Simulation summary

[TM] L12 TaCo3 (Pm-3m): N(E) within ~0.4 eV of EF = 0.884 states/eV per atom
[r²SCAN] delafossite PdCoO2, platinum substituting for palladium (Pt_{Pd}), Pt doping level: 14.3%: N(E) within ~0.4 eV of EF = 0.172 states/eV per atom
[PET-MAD-S 1.6 (machine-learned potential)] TiPd5Cu2 (I4/mmm): K0 = 149 GPa
[DD-r2SCANH] low cristobalite (silica), carbon substituting for oxygen (C_{O}), C doping level: 12.5%: calculated widest gap in the density of states around EF = 7.282 eV, calculated energy gap between occupied and unoccupied states = 7.282 eV, net magnetic moment of the simulation cell (spin only) = 2 Bohr magnetons, maximum site-projected spin moment = 0.885 Bohr magnetons [measured: undoped SiO2 (phase not stated): band gap 9.0 eV (300 K)]
[HSEsol] (111) Zr2Ir6B surface (Fm-3m, No. 225), slab thickness = 13.9 Å: N(E) within ~0.2 eV of EF = 0.338 states/eV per atom
[AM05] cadmium iodide, silver substituting for cadmium (Ag_{Cd}) in a sheet, on 1 of 16 sublattice sites: work function Φ = 5.82 eV
[GGA-PBEsol] (11-20) Fe3Co2Ni surface (P3m1, No. 156), slab thickness = 7.3 Å (remark: not the ground state): surface energy = 2.79 J/m2
[TPSS] RuIn2 (P4/mmm, No. 123), neutral indium antisite on the ruthenium site (In_{Ru}), 24-site supercell: N(E) within ~0.4 eV of EF = 0.449 states/eV per atom
[GGA-PBEsol] La6Ge2AsTe3 (P-1, No. 2), neutral vacancy on the lanthanum sublattice (V_{La}) (next to 1 As, 2 Ge and 3 Te), 36-site supercell: N(E) within ~0.4 eV of EF = 0.392 states/eV per atom
[r²SCAN] sodium hexafluoroaluminate (P21/c, No. 14), indium substituting for aluminum (In_{Al}), on 1 of 4 sublattice sites: cell length a = 5.401 Å, lattice parameter b = 5.660 Å, lattice parameter c = 9.480 Å, average nearest-neighbor distance at the 6-coordinate dopant site = 2.064 Å, relative change in volume per atom = 3.968 %
[Hartree-Fock] In6AlP5Sb2 (R3m, No. 160), neutral vacancy on the antimony sublattice (V_{Sb}) (next to 1 Al and 3 In), 42-site supercell: maximum site-projected spin moment = 0.229 Bohr magnetons
[r²SCAN] LaRhSi2 (P21/m, No. 11): volume per atom = 19.1 A^3/atom
[RS-DDH] ordered SnS0.5Se1.5 (P3m1, No. 156), neutral tin antisite on the sulfur site (Sn_{S}) (site 1 of 2), 36-site supercell: calculated widest gap in the density of states around EF = 0.422 eV, calculated energy gap between occupied and unoccupied states = 0.059 eV
[GGA-PBEsol] YRe4Si2 (P42/mnm, No. 136): volume per atom = 15.8 A^3/atom
[r²SCAN] Ca2LaSe3 (P-3m1, No. 164), neutral boron in an interstitial position (B_{i}), 24-site supercell: N(E) within ~0.4 eV of EF = 0.213 states/eV per atom
[LDA] Cd6Zn6S9TeSe2 (P31m, No. 157) (remark: doubtful: it includes the strain energy of another functional's geometry): enthalpy of mixing ΔH_mix from the P3m1 end members Cd2Zn2S3Se and Cd2Zn2S3Te = -1.456 meV per atom
[r²SCAN] ordered Hf0.2Zr0.8N (I4/mmm, No. 139), titanium substituting for zirconium (Ti_{Zr}) (site 1 of 2), Ti doping level: 25%: cell length a = 3.193 Å, lattice parameter c = 22.61 Å, average nearest-neighbor distance at the 6-coordinate dopant site = 2.238 Å, relative change in volume per atom = -3.532 %
[optB88-vdW] HfZrSnS6 (R3, No. 146), nanosheet, 1 ML: calculated minimum direct energy gap = 1.214 eV
[LDA] La4GeAs2 (I-42d, No. 122), antimony substituting for arsenic (Sb_{As}), on 1 of 8 sublattice sites: N(E) within ~0.4 eV of EF = 0.781 states/eV per atom
[PET-OMat-S (machine-learned potential)] Ti2Pd2InSb (Fdd2, No. 43), neutral titanium antisite on the palladium site (Ti_{Pd}), supercell size: 24 atoms, reference: pure elements: ΔEf = 3.08 eV
[r²SCAN] RhPd2In4 (I4/mmm, No. 139): cell length a = 6.374 Å, lattice parameter c = 6.575 Å
[GGA-PBEsol] Na3CrH6 (R-3, No. 148), zinc substituting for chromium (Zn_{Cr}), on 1 of 7 sublattice sites: calculated widest gap in the density of states around EF = 1.116 eV, calculated energy gap between occupied and unoccupied states = 0.203 eV
[r2SCAN+D3(BJ)] ZrSnS3Se (Pmn21, No. 31), neutral native tin interstitial (Sn_{i}), 24-site supercell (remark: doubtful: the cells may differ in a second way, such as a distortion that only some of them made, so their differences needn't come from the stated change): largest displacement magnitude among host-lattice atoms = 3.295 Å
[r2SCAN+rVV10] AgSe2NbO7 (Cmcm, No. 63), antimony substituting for selenium (Sb_{Se}), on 1 of 8 sublattice sites: net magnetic moment of the simulation cell (spin only) = 1 Bohr magnetons, maximum site-projected spin moment = 0.249 Bohr magnetons
[r2SCAN+SOC] ordered BaSe1.5S0.5 (P1, No. 1): calculated widest gap in the density of states around EF = 1.118 eV, calculated energy gap between occupied and unoccupied states = 1.118 eV
[vdW-DF-cx] rutile germanium dioxide, tellurium substituting for oxygen (Te_{O}), on 1 of 32 sublattice sites (remark: doubtful: it includes the strain energy of another functional's geometry): substitution energy E_sub = 8.88 eV
[TM] (100) Fe2NiAs surface (I4/mmm, No. 139), slab thickness = 7.0 Å (remark: doubtful: it includes the strain energy of another functional's geometry): surface energy = 2.20 J/m2
[r²SCAN] alpha-molybdenum diboride (P6/mmm, No. 191), gadolinium substituting for molybdenum (Gd_{Mo}), on 1 of 8 sublattice sites: substitution energy E_sub = -0.95 eV
[PET-OMAD-S (machine-learned potential)] ordered Sn0.4Si0.6 (Cm, No. 8), arsenic substituting for tin (As_{Sn}) (site 1 of 4), on 1 of 12 sublattice sites: substitution energy E_sub = 0.26 eV
[optPBE-vdW] (11-20) RhNi2Te6 surface (P-31m, No. 162), slab thickness = 6.7 Å: N(E) within ~0.2 eV of EF = 0.765 states/eV per atom
[HSEsol] (100) La3Al2Sn2 surface (Immm, No. 71), slab thickness = 11.0 Å: N(E) within ~0.2 eV of EF = 0.757 states/eV per atom
[r²SCAN] (001) Na3NbSe4 surface (I-43m, No. 217), slab thickness = 7.4 Å: surface energy = 0.21 J/m2